DFT results

With G₀W₀@r²SCAN, we obtain for orthorhombic MgB12C2 a one-shot GW band gap of 3.18 eV.